Simulation summary

| formula | case | method | remark | closest H···C contact, H of the molecule to C of the surface [Å] | net charge of the adsorbed molecule by Bader charge analysis [e] |
|---|---|---|---|---|---|
| amorphous Si3N4 with 4.3 NH2 and 4.3 NH per nm², carrying the product of N-H* + Ru(acac)3 → N-Ru(acac)2* + Hacac | H2 adsorbed, lateral cell area: 2.33 nm² | r2SCAN+rVV10 | one patch of a glass that a learned potential made; the slab has a lower form | 2.79 | 0.00 |
| clean Cu(111) | H2O adsorbed on a full inhibitor layer of 1-hexyne (bound by BuCCH → C6H9* + ½ H2; 6.1 per nm²), lateral cell area: 1.48 nm² | r2SCAN+rVV10 | includes a rearrangement of the surface | 2.15 | -0.05 |